Task: estimate the GW (G0W0 from PBE) result for Bi1 Na1 Se1 Te1 [P3m1].
Answer: computed smallest direct gap 1.144 eV